DFT results

| crystal | space group | system | functional | Eb^exc of the direct-exciton ground state [eV] | lowest optically allowed excitonic transition energy [eV] |
|---|---|---|---|---|---|
| ZnPbSe2 | P6_3mc | nanosheet, 1 layer | G0W0+BSE | 0.429 | 1.176 |